Relaxed structures from a DFT study of C on Si's site next to Ge on Si's site in Si3N4 (P63/m)

They can include metastable forms and reference structures, such as a clean host or a free molecule. Learned potentials proposed many of the starting structures, and made any amorphous part.

A periodic cell (CGeN96Si70, charge +1, net moment 1 μB), relaxed in HSE06:
168
Lattice="0 -13.173 0 11.4082 -6.5865 0 -3.8027 6.5865 11.6245" pbc="T T T"
Ge 2.399 -14.327 0.602
N 3.869 -2.229 0.576
N 8.649 -15.358 0.735
Si 5.442 -14.684 0.706
Si 10.04 -14.325 0.749
N 5.174 -12.97 0.717
N 1.372 -11.23 0.693
N 8.989 -11.204 0.736
Si -0.214 -10.499 0.724
Si 7.399 -10.506 0.731
N 0.011 -8.784 0.738
N 4.821 -8.77 0.725
N 7.609 -8.793 0.727
Si 1.596 -8.101 0.728
Si 9.192 -8.108 0.731
Si 6.229 -7.755 0.728
N 1.4 -6.375 0.72
N 9.028 -6.383 0.729
N 5.195 -4.64 0.719
Si 3.615 -3.946 0.701
N 0.957 -2.224 0.72
N 10.397 -17.581 2.184
Si 7.83 -15.849 2.182
N 6.244 -15.135 2.171
N 2.392 -13.352 2.162
N 10.003 -13.388 2.215
Si 5.174 -12.014 2.177
Si 9.814 -11.666 2.196
Si 2.213 -11.634 2.165
N 3.802 -10.965 2.17
N 6.59 -11.011 2.179
Si 4.013 -9.252 2.183
N 2.425 -8.552 2.184
N 10.021 -8.562 2.186
N 6.205 -6.801 2.18
Si 1.384 -5.429 2.175
Si 8.995 -5.432 2.184
Si 6.025 -5.076 2.18
N -0.006 -4.403 2.182
N 2.79 -4.403 2.159
N 7.614 -4.392 2.185
Si 0.187 -2.691 2.192
N 8.627 -15.346 3.644
Si 5.394 -14.687 3.618
N 5.205 -12.965 3.627
N 1.376 -11.194 3.623
Si -0.209 -10.493 3.641
Si 7.395 -10.506 3.636
N 4.815 -8.756 3.637
N 7.603 -8.789 3.637
Si 1.594 -8.101 3.641
Si 9.191 -8.105 3.639
Si 6.225 -7.745 3.636
N 1.413 -6.376 3.631
N 9.024 -6.377 3.64
N 5.181 -4.617 3.627
Si 3.596 -3.913 3.618
N 1.017 -2.179 3.623
N 3.801 -2.193 3.581
Si 2.417 -1.152 3.606
Si 10.028 -14.327 3.683
N 8.978 -11.222 3.652
N 0.002 -8.776 3.678
Si 5.18 -12.016 5.082
Si 2.209 -11.653 5.077
N 3.799 -10.976 5.083
N 6.584 -10.999 5.088
Si 4.012 -9.259 5.091
N 2.419 -8.556 5.1
N 6.199 -6.791 5.086
Si 1.38 -5.427 5.083
Si 8.991 -5.426 5.092
Si -1.592 -5.074 5.108
Si 6.013 -5.069 5.084
N -0.005 -4.392 5.086
N 2.788 -4.413 5.076
N 7.604 -4.393 5.093
Si 0.208 -2.675 5.081
Si 7.803 -2.681 5.075
N -1.376 -1.968 5.089
N 6.225 -1.968 5.075
N 2.386 -0.21 5.068
N -1.016 2.194 5.101
N -1.412 -6.804 5.173
N 8.605 -15.361 6.537
N 5.212 -12.967 6.535
N 1.377 -11.2 6.537
Si 7.384 -10.493 6.54
N 4.834 -8.764 6.537
N 7.61 -8.779 6.545
Si 9.199 -8.101 6.542
Si 6.23 -7.735 6.542
N 1.389 -6.376 6.541
N 9.012 -6.372 6.546
N 5.186 -4.607 6.54
Si 3.594 -3.914 6.53
N 1.019 -2.193 6.535
N 3.803 -2.2 6.515
Si 5.386 -1.516 6.525
Si 2.419 -1.166 6.52
N 8.97 -11.219 6.557
Si -0.206 -10.497 6.561
Si 1.599 -8.095 6.556
Si -1.429 -7.762 6.637
N -0.011 -8.761 6.674
Si 5.18 -12.02 7.988
N 3.804 -10.98 7.989
N 6.573 -10.986 7.991
Si 4.035 -9.267 7.991
N 2.464 -8.535 7.987
N 6.202 -6.772 7.992
Si 1.388 -5.434 7.994
Si -1.626 -5.029 8.025
Si 6.017 -5.049 7.996
N -0.017 -4.42 7.994
N 2.782 -4.411 7.985
N 7.619 -4.357 8.029
Si 0.206 -2.688 7.986
Si 7.8 -2.65 7.971
N -1.371 -1.97 7.991
N 6.223 -1.96 7.988
N 2.403 -0.226 7.974
Si -2.419 1.159 7.999
Si 2.223 1.495 7.983
N -1.015 2.176 8.005
N -1.662 -6.832 8.19
Si 7.35 -10.446 9.44
N 4.85 -8.771 9.442
Si 1.648 -8.095 9.448
C -2.004 -7.418 9.408
N 1.42 -6.379 9.442
N 5.176 -4.612 9.448
N -2.452 -4.498 9.426
Si 3.588 -3.917 9.442
N 1.016 -2.197 9.442
N 3.795 -2.204 9.432
Si -2.208 -1.519 9.445
Si 5.371 -1.516 9.436
Si 2.415 -1.167 9.435
N -2.393 0.206 9.443
N 5.214 0.205 9.442
N 1.39 1.872 9.443
Si -0.166 2.614 9.448
N -2.781 4.623 9.432
N 0.101 -8.857 9.463
N 7.597 -8.747 9.45
Si 6.224 -7.712 9.452
N -1.659 -6.789 10.594
Si -1.624 -5.009 10.83
N 7.614 -4.366 10.847
Si 5.189 -12.024 10.898
N 3.813 -10.983 10.899
N 6.581 -10.988 10.895
Si 4.051 -9.27 10.9
N 2.495 -8.52 10.896
N 6.202 -6.779 10.918
Si 1.386 -5.433 10.888
Si 6.014 -5.057 10.901
N -0.013 -4.413 10.887
N 2.784 -4.415 10.901
Si 0.209 -2.682 10.9
Si 7.787 -2.658 10.898
N -1.373 -1.972 10.901
N 6.216 -1.964 10.883
N 2.414 -0.232 10.898
Si -2.423 1.155 10.89
Si 2.235 1.488 10.895
N -1.015 2.162 10.887

A periodic cell (CGeN96Si70), relaxed in HSE06:
168
Lattice="0 -13.173 0 11.4082 -6.5865 0 -3.8027 6.5865 11.6245" pbc="T T T"
Ge 2.449 -14.331 0.637
N 8.612 -15.338 0.718
Si 5.423 -14.696 0.726
Si 10.03 -14.333 0.733
N 5.192 -12.972 0.724
N 1.373 -11.283 0.678
N 8.983 -11.198 0.733
Si -0.203 -10.523 0.708
Si 7.395 -10.491 0.728
N 0.004 -8.799 0.726
N 4.82 -8.762 0.718
N 7.608 -8.773 0.709
Si 1.588 -8.104 0.721
Si 9.206 -8.103 0.711
Si 6.221 -7.733 0.713
N 1.397 -6.377 0.72
N 9.009 -6.377 0.717
N 5.177 -4.648 0.731
Si 3.601 -3.946 0.728
N 3.878 -2.257 0.72
N 0.974 -2.207 0.723
N 10.397 -17.592 2.169
Si 7.826 -15.846 2.182
N 6.249 -15.131 2.186
N 2.412 -13.353 2.197
N 10 -13.389 2.196
Si 5.177 -12.015 2.178
Si 9.81 -11.664 2.19
Si 2.216 -11.645 2.163
N 3.804 -10.964 2.17
N 6.588 -11 2.179
Si 4.015 -9.252 2.176
N 2.425 -8.555 2.174
N 10.023 -8.557 2.176
N 6.202 -6.798 2.178
Si 1.374 -5.434 2.18
Si 8.988 -5.434 2.174
Si 6.021 -5.074 2.181
N -0.009 -4.4 2.184
N 2.781 -4.421 2.181
N 7.61 -4.39 2.179
Si 0.194 -2.684 2.18
N 8.63 -15.351 3.641
Si 5.395 -14.689 3.634
N 5.209 -12.963 3.633
N 1.378 -11.193 3.618
Si -0.211 -10.5 3.624
Si 7.394 -10.507 3.638
N 0.001 -8.785 3.637
N 4.817 -8.756 3.635
N 7.603 -8.79 3.632
Si 1.59 -8.108 3.632
Si 9.191 -8.109 3.63
Si 6.226 -7.744 3.633
N 1.406 -6.383 3.634
N 9.01 -6.383 3.629
N 5.179 -4.619 3.631
Si 3.593 -3.914 3.63
N 1.015 -2.178 3.626
N 3.803 -2.196 3.628
Si 2.421 -1.155 3.628
Si 10.033 -14.331 3.663
N 8.976 -11.222 3.65
Si 5.178 -12.015 5.086
Si 2.207 -11.651 5.077
N 3.799 -10.973 5.085
N 6.584 -10.999 5.091
Si 4.009 -9.256 5.089
N 2.424 -8.555 5.087
N -1.393 -6.807 5.138
N 6.198 -6.794 5.088
Si 1.379 -5.43 5.086
Si 8.981 -5.432 5.082
Si -1.591 -5.086 5.107
Si 6.011 -5.067 5.088
N -0.005 -4.392 5.089
N 2.784 -4.409 5.086
N 7.602 -4.39 5.09
Si 0.208 -2.676 5.083
Si 7.814 -2.675 5.089
N -1.381 -1.972 5.085
N 6.232 -1.961 5.09
N 2.382 -0.206 5.083
N -1.022 2.171 5.075
N 8.629 -15.348 6.534
N 5.198 -12.959 6.542
N 1.362 -11.204 6.526
Si -0.219 -10.503 6.53
Si 7.396 -10.516 6.548
N 0.003 -8.794 6.545
N 7.604 -8.794 6.54
N 4.801 -8.742 6.549
Si 1.584 -8.106 6.539
Si 9.192 -8.105 6.539
Si 6.223 -7.741 6.545
N 1.404 -6.381 6.539
N 9.006 -6.377 6.54
N 5.179 -4.602 6.54
Si 3.59 -3.899 6.539
N 1.015 -2.186 6.541
N 3.802 -2.181 6.548
Si 5.401 -1.51 6.547
Si 2.41 -1.145 6.544
N 8.968 -11.275 6.57
Si -1.374 -7.768 6.605
Si 5.154 -12.003 7.99
N 3.774 -10.959 7.996
N 6.56 -10.987 7.991
Si 3.982 -9.24 8.001
N 2.379 -8.556 8.01
N 6.207 -6.772 7.991
Si 1.381 -5.428 7.989
Si -1.607 -5.143 8.032
Si 6.021 -5.04 7.996
N -0.025 -4.422 7.989
N 2.777 -4.399 7.988
N 7.614 -4.352 8.015
Si 0.195 -2.698 7.988
Si 7.866 -2.63 8.007
N -1.38 -1.971 7.989
N 6.259 -1.944 8.001
N 2.358 -0.185 7.997
Si -2.431 1.165 7.992
Si 2.175 1.549 7.997
N -1.038 2.196 7.984
N -1.43 -6.907 8.15
Si 7.37 -10.483 9.437
N 7.594 -8.77 9.444
N 4.81 -8.737 9.441
N -0.174 -8.648 9.44
Si 1.503 -8.073 9.444
C -1.407 -7.747 9.416
Si 6.22 -7.722 9.447
N 1.427 -6.356 9.443
N -2.456 -4.598 9.425
N 5.172 -4.606 9.447
Si 3.585 -3.903 9.445
N 1.012 -2.198 9.44
N 3.797 -2.185 9.437
Si -2.217 -1.517 9.441
Si 5.39 -1.504 9.437
Si 2.405 -1.153 9.438
N -2.397 0.21 9.441
N 5.184 0.218 9.44
N 1.327 2.06 9.444
Si -0.289 2.766 9.443
N -2.641 4.498 9.436
N -1.422 -6.862 10.631
Si -1.602 -5.118 10.82
Si 5.162 -12.007 10.892
N 3.782 -10.963 10.888
N 6.569 -10.991 10.888
Si 3.994 -9.244 10.885
N 2.4 -8.547 10.872
N 6.205 -6.778 10.909
Si 1.379 -5.427 10.896
Si 6.018 -5.048 10.899
N -0.019 -4.41 10.893
N 2.779 -4.402 10.902
N 7.609 -4.362 10.86
Si 0.199 -2.689 10.896
Si 7.852 -2.641 10.864
N -1.38 -1.97 10.894
N 6.25 -1.95 10.873
N 2.369 -0.191 10.88
Si -2.433 1.163 10.892
Si 2.185 1.541 10.881
N -1.037 2.191 10.901

A periodic cell (CGeN96Si70), relaxed in HSE06:
168
Lattice="0 -13.173 0 11.4082 -6.5865 0 -3.8027 6.5865 11.6245" pbc="T T T"
N 8.614 -15.333 0.731
Si 5.322 -14.664 0.729
Si 10.029 -14.326 0.735
N 5.242 -12.948 0.728
N 1.353 -11.224 0.729
N 8.981 -11.199 0.731
Si -0.224 -10.504 0.728
Si 7.394 -10.492 0.731
N -0.003 -8.789 0.731
N 4.815 -8.791 0.725
N 7.596 -8.773 0.736
Si 1.594 -8.123 0.73
Si 9.185 -8.087 0.736
Si 6.204 -7.742 0.722
N 1.43 -6.396 0.733
N 8.98 -6.366 0.733
N 5.133 -4.535 0.721
Si 3.523 -3.827 0.727
N 3.653 -2.07 0.732
N 1.215 -2.071 0.806
C 2.431 -1.178 0.751
N 2.419 -13.49 2.012
Si 2.212 -11.736 2.13
N 10.373 -17.583 2.178
Si 7.792 -15.832 2.173
N 6.192 -15.147 2.164
N 10.025 -13.364 2.187
Si 5.193 -12.02 2.182
Si 9.836 -11.631 2.18
N 3.79 -11.011 2.178
N 6.59 -10.992 2.188
Si 4.007 -9.29 2.181
N 2.428 -8.573 2.184
N 10.07 -8.532 2.166
N 6.164 -6.778 2.166
Si 1.383 -5.428 2.176
Si 8.962 -5.419 2.182
Si 5.984 -5.044 2.168
N 2.776 -4.399 2.185
N 7.582 -4.376 2.178
N 0.023 -4.349 2.151
Si 0.274 -2.625 2.188
N 8.614 -15.33 3.621
Si 5.396 -14.697 3.633
Si 10.037 -14.33 3.639
N 5.217 -12.972 3.633
N 1.374 -11.282 3.593
N 8.995 -11.196 3.64
Si -0.199 -10.524 3.619
Si 7.405 -10.493 3.637
N 0.007 -8.8 3.636
N 4.827 -8.775 3.627
N 7.615 -8.774 3.62
Si 1.594 -8.111 3.631
Si 9.212 -8.101 3.623
Si 6.223 -7.737 3.621
N 1.408 -6.382 3.629
N 9.006 -6.377 3.629
N 5.174 -4.623 3.64
Si 3.593 -3.922 3.638
N 3.816 -2.213 3.626
Si 2.447 -1.18 3.564
N 1.034 -2.166 3.653
N 2.424 -0.222 5.034
Si 5.191 -12.021 5.085
Si 2.223 -11.675 5.059
N 3.808 -10.981 5.078
N 6.599 -11.003 5.089
Si 4.02 -9.266 5.085
N 2.433 -8.562 5.084
N -1.392 -6.798 5.102
N 6.199 -6.797 5.083
Si 1.384 -5.436 5.087
Si 8.989 -5.433 5.084
Si -1.584 -5.073 5.097
Si 6.02 -5.07 5.087
N 0.006 -4.391 5.085
N 2.787 -4.418 5.09
N 7.611 -4.387 5.086
Si 0.216 -2.675 5.091
Si 7.822 -2.669 5.078
N -1.368 -1.968 5.081
N 6.234 -1.972 5.085
N -1.01 2.166 5.077
N 8.631 -15.34 6.528
N 5.214 -12.97 6.538
N 1.383 -11.221 6.515
Si -0.201 -10.51 6.529
Si 7.405 -10.509 6.547
N 0.011 -8.794 6.546
N 4.827 -8.767 6.54
N 7.612 -8.791 6.536
Si 1.598 -8.112 6.54
Si 9.2 -8.112 6.535
Si 6.232 -7.747 6.537
N 1.415 -6.386 6.54
N 9.015 -6.386 6.537
N 5.185 -4.625 6.543
Si 3.599 -3.919 6.541
N 1.024 -2.173 6.538
N 3.811 -2.203 6.533
Si 5.399 -1.522 6.539
Si 2.433 -1.16 6.511
N 8.989 -11.222 6.56
Si -1.363 -7.745 6.567
Si 5.183 -12.018 7.991
N 3.803 -10.979 7.987
N 6.594 -11.009 7.999
Si 4.017 -9.264 7.994
N 2.435 -8.558 7.993
N -1.357 -6.802 8.04
N 6.207 -6.802 7.997
Si 1.386 -5.436 7.994
Si -1.577 -5.086 8.017
Si 6.02 -5.073 7.998
N 0.007 -4.393 7.996
N 2.79 -4.415 7.994
N 7.612 -4.392 7.999
Si 0.217 -2.678 7.991
Si 7.823 -2.673 7.972
N -1.374 -1.986 7.988
N 6.235 -1.968 7.996
N 2.392 -0.213 7.974
Si -2.417 1.148 7.991
Si 2.213 1.512 7.978
N -1.012 2.165 7.982
N 7.612 -8.81 9.446
Si 1.604 -8.11 9.448
Si 6.229 -7.76 9.449
N 1.415 -6.386 9.448
N 5.181 -4.616 9.45
Si 3.595 -3.906 9.446
N 1.016 -2.187 9.45
N 3.798 -2.188 9.446
Si -2.208 -1.538 9.444
Si 5.389 -1.509 9.447
Si 2.411 -1.15 9.442
N -2.378 0.189 9.441
N 5.194 0.214 9.445
N 1.367 1.958 9.429
Si -0.212 2.668 9.436
N -2.732 4.431 9.372
Si 7.405 -10.533 9.46
N 0.027 -8.799 9.459
N 4.809 -8.759 9.454
Si -1.337 -7.759 9.513
N -2.43 -4.705 9.486
Si 5.158 -12.012 10.9
N 3.78 -10.966 10.904
N 6.571 -11.003 10.904
Si 3.992 -9.249 10.91
N 2.395 -8.559 10.92
N 6.198 -6.804 10.899
Si 1.39 -5.433 10.9
Si 6.011 -5.078 10.904
N -0.018 -4.431 10.9
N 2.784 -4.401 10.898
N 7.612 -4.446 10.92
Si 0.2 -2.708 10.897
N -1.379 -1.99 10.899
N 6.206 -1.929 10.911
N 2.362 -0.193 10.901
Si -2.41 1.127 10.9
Si 2.182 1.541 10.901
N -1.043 2.2 10.891
Ge -3.513 3.945 10.926
Si -1.597 -5.16 10.954
N -1.414 -6.921 11.084

A periodic cell (CGeN96Si70, charge -1, net moment 1 μB), relaxed in HSE06:
168
Lattice="0 -13.173 0 11.4082 -6.5865 0 -3.8027 6.5865 11.6245" pbc="T T T"
N 8.605 -15.333 0.719
Si 5.302 -14.671 0.741
Si 10.025 -14.332 0.713
N 5.227 -12.956 0.726
N 1.371 -11.236 0.69
N 8.982 -11.192 0.729
Si -0.197 -10.519 0.706
Si 7.39 -10.496 0.724
N -0.005 -8.793 0.716
N 4.819 -8.761 0.739
N 7.608 -8.776 0.739
Si 1.589 -8.119 0.728
Si 9.202 -8.093 0.737
Si 6.221 -7.741 0.734
N 1.417 -6.392 0.735
N 8.994 -6.369 0.726
N 5.152 -4.58 0.727
Si 3.55 -3.89 0.751
N 1.238 -2.151 0.927
N 3.672 -2.148 0.856
C 2.458 -1.451 1.178
N 2.439 -13.54 2.143
Si 2.215 -11.783 2.091
N 10.387 -17.595 2.16
Si 7.79 -15.836 2.163
N 6.195 -15.149 2.17
N 10.009 -13.384 2.166
Si 5.186 -12.029 2.176
Si 9.817 -11.655 2.175
N 3.786 -11.021 2.171
N 6.583 -10.994 2.181
Si 4.002 -9.3 2.177
N 2.426 -8.573 2.181
N 10.064 -8.546 2.184
N 6.186 -6.785 2.181
Si 1.373 -5.448 2.189
Si 8.975 -5.423 2.174
Si 6.001 -5.057 2.175
N 0.001 -4.392 2.194
N 2.781 -4.444 2.204
N 7.592 -4.382 2.172
Si 0.247 -2.677 2.247
N 8.613 -15.349 3.609
Si 5.391 -14.707 3.64
Si 10.035 -14.351 3.608
N 5.221 -12.98 3.634
N 1.381 -11.307 3.578
N 8.978 -11.206 3.625
Si -0.186 -10.544 3.604
Si 7.394 -10.497 3.628
N 0.007 -8.818 3.618
N 4.821 -8.782 3.627
N 7.61 -8.78 3.629
Si 1.591 -8.125 3.631
Si 9.206 -8.107 3.633
Si 6.219 -7.746 3.628
N 1.399 -6.4 3.641
N 9.01 -6.382 3.626
N 5.179 -4.632 3.639
Si 3.594 -3.938 3.649
N 1.025 -2.202 3.704
N 3.816 -2.232 3.682
Si 2.436 -1.204 3.659
N -1.404 -6.806 5.047
Si 5.186 -12.026 5.081
Si 2.216 -11.683 5.059
N 3.803 -10.989 5.078
N 6.584 -10.996 5.079
Si 4.014 -9.274 5.084
N 2.428 -8.573 5.084
N 6.189 -6.8 5.085
Si 1.378 -5.447 5.094
Si 8.991 -5.437 5.08
Si -1.596 -5.083 5.075
Si 6.019 -5.074 5.087
N -0.004 -4.406 5.1
N 2.786 -4.433 5.1
N 7.61 -4.398 5.076
Si 0.204 -2.69 5.13
Si 7.818 -2.681 5.067
N -1.377 -1.971 5.095
N 6.235 -1.977 5.089
N 2.416 -0.227 5.098
N -1.005 2.155 5.067
N 8.631 -15.36 6.504
N 5.217 -12.971 6.536
N 1.379 -11.218 6.516
N 8.978 -11.201 6.517
Si -0.205 -10.508 6.523
Si 7.395 -10.499 6.531
N 0.003 -8.794 6.513
N 4.818 -8.766 6.538
N 7.602 -8.781 6.54
Si 1.59 -8.116 6.54
Si 9.193 -8.106 6.545
Si -1.376 -7.746 6.504
Si 6.219 -7.743 6.541
N 1.421 -6.39 6.544
N 9.01 -6.381 6.537
N 5.186 -4.615 6.538
Si 3.597 -3.917 6.547
Si 5.401 -1.525 6.544
N 1.021 -2.176 6.565
N 3.81 -2.202 6.556
Si 2.43 -1.162 6.554
N -1.382 -6.779 7.909
Si 5.179 -12.014 7.985
N 3.798 -10.975 7.987
N 6.573 -10.985 7.978
Si 4.006 -9.26 7.993
N 2.426 -8.561 7.992
N 6.182 -6.786 7.99
Si 1.386 -5.432 7.996
Si -1.59 -5.067 7.977
Si 6.019 -5.057 7.996
N 0.008 -4.386 7.992
N 2.792 -4.408 7.998
N 7.611 -4.389 7.99
Si 0.21 -2.673 8.014
Si 7.836 -2.67 7.969
N -1.375 -1.962 7.995
N 6.243 -1.966 7.995
N 2.404 -0.203 7.998
Si -2.416 1.157 7.992
Si 2.206 1.52 7.984
N -1.009 2.166 7.979
N -2.7 4.431 9.342
Si 7.392 -10.482 9.427
N 0.019 -8.779 9.419
N 7.583 -8.761 9.441
Si 1.587 -8.1 9.449
Si -1.33 -7.669 9.422
Si 6.204 -7.727 9.448
N 1.451 -6.375 9.441
N -2.428 -4.536 9.395
Si -2.222 -1.523 9.447
N -2.386 0.207 9.445
N 5.202 0.215 9.438
N 1.363 1.963 9.436
Si -0.215 2.697 9.435
N 4.79 -8.741 9.454
N 5.19 -4.599 9.451
Si 3.594 -3.907 9.456
N 1.021 -2.154 9.455
N 3.813 -2.188 9.459
Si 5.41 -1.51 9.454
Si 2.43 -1.146 9.456
N -1.345 -6.712 10.735
Si -1.584 -5.105 10.834
Si 5.174 -12.008 10.892
N 3.786 -10.968 10.897
N 6.577 -10.99 10.879
Si 3.975 -9.248 10.905
N 2.368 -8.576 10.926
N 6.191 -6.777 10.897
Si 1.346 -5.426 10.895
Si 6.033 -5.043 10.905
N 0 -4.355 10.892
N 2.778 -4.407 10.901
N 7.632 -4.404 10.933
Si 0.209 -2.663 10.904
N -1.377 -1.955 10.898
N 6.239 -1.919 10.919
N 2.385 -0.195 10.911
Si -2.411 1.146 10.904
Si 2.191 1.533 10.898
N -1.023 2.195 10.899
Ge -3.434 4.007 10.941

A periodic cell (CGeN96Si70, charge -2), relaxed in HSE06:
168
Lattice="0 -13.173 0 11.4082 -6.5865 0 -3.8027 6.5865 11.6245" pbc="T T T"
N 3.576 -2.214 0.605
N 1.102 -2.128 0.602
N 8.605 -15.328 0.728
Ge 5.251 -14.692 0.704
Si 10.016 -14.313 0.738
N 5.24 -12.883 0.73
N 8.976 -11.196 0.726
Si 7.385 -10.494 0.734
N -0.014 -8.769 0.733
N 7.614 -8.775 0.735
N 4.82 -8.732 0.719
Si 1.58 -8.098 0.725
Si 9.213 -8.106 0.719
Si 6.234 -7.734 0.728
N 1.378 -6.377 0.719
N 9.018 -6.379 0.727
N 5.166 -4.581 0.724
Si 3.542 -3.926 0.692
N 1.38 -11.163 0.782
Si -0.197 -10.493 0.75
N 0.026 -4.326 2.143
Si 0.329 -2.58 2.115
N 10.381 -17.564 2.197
Si 7.796 -15.839 2.175
N 6.199 -15.183 2.216
N 10 -13.343 2.186
Si 5.143 -11.989 2.196
Si 2.228 -11.669 2.241
Si 9.844 -11.603 2.181
N 6.583 -10.976 2.194
N 3.807 -10.908 2.2
Si 4.015 -9.222 2.178
N 2.432 -8.509 2.175
N 10.088 -8.531 2.153
N 6.204 -6.777 2.176
Si 1.367 -5.415 2.169
Si 8.991 -5.422 2.178
Si 6.005 -5.049 2.177
N 2.791 -4.435 2.173
N 7.604 -4.387 2.172
N 2.502 -13.264 2.334
N 8.611 -15.327 3.622
Si 5.382 -14.683 3.646
Si 10.015 -14.299 3.645
N 5.258 -12.952 3.647
N 8.998 -11.185 3.647
Si -0.21 -10.472 3.649
Si 7.405 -10.49 3.638
N -0.017 -8.753 3.629
N 7.631 -8.77 3.624
N 4.833 -8.729 3.633
Si 1.581 -8.094 3.625
Si 9.234 -8.104 3.609
Si 6.247 -7.73 3.629
N 1.383 -6.368 3.625
N 9.021 -6.378 3.625
N 5.166 -4.628 3.633
Si 3.585 -3.894 3.623
N 1.056 -2.167 3.63
N 3.809 -2.194 3.65
Si 2.448 -1.09 3.604
N 1.378 -11.109 3.681
Si 5.196 -12.009 5.091
Si 2.213 -11.661 5.088
N 3.812 -10.972 5.092
N 6.605 -10.987 5.101
Si 4.019 -9.257 5.073
N 2.44 -8.533 5.07
N -1.421 -6.792 5.115
N 6.218 -6.79 5.088
Si 1.375 -5.429 5.081
Si 8.984 -5.429 5.077
Si -1.588 -5.068 5.115
Si 6.01 -5.067 5.08
N 0 -4.388 5.085
N 2.78 -4.416 5.077
N 7.601 -4.388 5.067
Si 0.233 -2.673 5.061
Si 7.811 -2.667 5.073
N -1.356 -1.965 5.073
N 6.224 -1.972 5.094
N 2.386 -0.207 5.138
N -1.028 2.182 5.092
N 8.617 -15.36 6.521
N 5.223 -12.964 6.544
Si -0.204 -10.503 6.541
N 0.003 -8.79 6.517
N 4.838 -8.77 6.527
N 7.622 -8.791 6.539
Si 1.591 -8.109 6.521
Si 9.211 -8.112 6.526
Si 6.24 -7.752 6.534
N 1.407 -6.382 6.531
N 9.011 -6.389 6.522
N 5.162 -4.635 6.532
Si 3.58 -3.915 6.531
N 1.014 -2.198 6.544
N 3.79 -2.202 6.542
Si 5.374 -1.52 6.532
Si 2.407 -1.162 6.549
N 1.385 -11.198 6.552
N 8.993 -11.229 6.584
Si 7.418 -10.511 6.56
Si -1.384 -7.746 6.594
Si 7.78 -2.687 7.949
Si 5.198 -12.021 7.998
N 3.814 -10.984 7.993
N 6.605 -11.008 8.012
Si 4.026 -9.266 7.979
N 2.456 -8.546 7.956
N 6.197 -6.81 7.991
Si 1.371 -5.444 7.993
Si 6.001 -5.085 7.984
N -0.013 -4.416 8.006
N 2.773 -4.411 7.985
N 7.587 -4.411 7.953
Si 0.204 -2.704 7.991
N -1.371 -1.974 7.986
N 6.193 -1.989 7.975
N 2.394 -0.216 8.004
Si -2.433 1.146 7.976
Si 2.222 1.507 7.991
N -1.016 2.142 7.982
N -1.408 -6.866 8.068
Si -1.591 -5.159 8.057
N 0.051 -8.84 9.37
N 4.833 -8.778 9.436
N 7.614 -8.807 9.449
Si 1.598 -8.117 9.403
Si 6.234 -7.762 9.446
N 1.431 -6.385 9.444
N 5.16 -4.631 9.434
Si 3.582 -3.908 9.438
N 1.009 -2.18 9.445
N 3.793 -2.193 9.445
Si -2.212 -1.532 9.438
Si 5.389 -1.527 9.44
N -2.428 0.186 9.422
N 1.388 1.936 9.442
Si -0.194 2.641 9.433
N -2.862 4.371 9.378
Si 7.427 -10.533 9.475
N -2.417 -4.679 9.514
Si 2.41 -1.157 9.453
N 5.222 0.203 9.45
Si -1.398 -7.908 9.657
N 2.438 -8.576 10.832
Si 5.192 -12.017 10.904
N 3.811 -10.978 10.904
N 6.59 -10.996 10.921
Si 4.011 -9.257 10.89
N 6.181 -6.801 10.894
Si 1.372 -5.415 10.892
Si 5.997 -5.074 10.892
N -0.01 -4.385 10.904
N 2.78 -4.387 10.893
N 7.583 -4.415 10.872
Si 0.2 -2.679 10.902
Si 7.816 -2.694 10.855
N -1.377 -1.951 10.897
N 6.216 -1.99 10.887
N 2.4 -0.199 10.904
Si -2.449 1.135 10.876
Si 2.215 1.529 10.901
N -1.02 2.099 10.862
N -1.355 -6.837 10.997
Si -1.582 -5.143 11.008
C -1.428 4.947 11.576
